Simulation summary

[r²SCAN] Ta4SiC2 [Cmcm], V at infinite dilution: solution energy of V relative to its pure element = -0.94 eV, solution energy of V referenced to its chemical potential at saturation = 0.24 eV, volume change per V solute atom = -4.2 Å^3
[the study of a defect (r²SCAN, against HSE06's band edges)] TeSeO4 [Ima2], Al on Te's site: defect formation energy at mid-gap under the most favorable growth conditions = 0.62 eV
[r²SCAN] Hf3PdN [Cmcm], (011) surface: work function φ = 3.73 eV
[r²SCAN+U] pyrophanite (MnTiO3) [R-3], (11-20) surface, on: cation: ΔE_ads(NH3) at a metal/metalloid cation site = -1.17 eV